Computed values

[rev-vdW-DF2] MnNi2Al3 (space group P4/mmm): electronic density of states near the Fermi level (within about 0.4 eV) = 0.471 states/eV per atom, DOS spin polarization near E_F = -9.22 %, largest local magnetic moment (spin contribution) = 2.275 Bohr magnetons
[DFT (PBEsol)] rock salt MnN, Ag-for-Mn substitution, substitution level 1/16 (remark: not the ground state): electronic density of states near the Fermi level (within about 0.4 eV) = 0.615 states/eV per atom, DOS spin polarization near E_F = -13.04 %, net spin magnetic moment per cell = 41.02 Bohr magnetons, largest local magnetic moment (spin contribution) = 2.537 Bohr magnetons
[DFT (PBEsol)] Na2MnZrSe4 (space group P2/m), neutral Zr on the Mn site, calculated in a cell of 32 atoms (remark: not the ground state; doubtful: the moment doesn't fit the electron count, so bands are partly filled on this k-mesh): electronic density of states near the Fermi level (within about 0.4 eV) = 0.293 states/eV per atom, DOS spin polarization near E_F = -12.51 %, net spin magnetic moment per cell = 14.04 Bohr magnetons, largest local magnetic moment (spin contribution) = 4.291 Bohr magnetons
[DFT (PBEsol)] Ba2GaTe4 (space group P21/m) (remark: doubtful: the k-mesh, or the interpolation on it, may be too coarse): electronic density of states near the Fermi level (within about 0.4 eV) = 0.030 states/eV per atom
[DFT (PBEsol)] Cr2WMoN4 (space group P3m1), Sn-for-Cr substitution (site 2 of 4), doped with 25% tin (remark: doubtful): electronic density of states near the Fermi level (within about 0.4 eV) = 0.519 states/eV per atom, DOS spin polarization near E_F = 12.89 %, net spin magnetic moment per cell = 2.44 Bohr magnetons, largest local magnetic moment (spin contribution) = 1.954 Bohr magnetons
[SCAN+rVV10] IrGe4 (space group P3121), Re substituting for Ge (site 2 of 3), 1 in 24: electronic density of states near the Fermi level (within about 0.4 eV) = 0.307 states/eV per atom
[BEEF-vdW] Y2Pd12BiSb (space group I4/mmm): electronic density of states near the Fermi level (within about 0.4 eV) = 0.467 states/eV per atom, excess enthalpy over a mechanical mixture of P4/mmm YPd6Sb and P4/mmm YPd6Bi = 0.300 meV/atom
[DFT (r2SCAN)] Au4In10Bi (space group P-1), neutral Au monovacancy (site 1 of 2), calculated in a cell of 30 atoms: electronic density of states near the Fermi level (within about 0.4 eV) = 0.375 states/eV per atom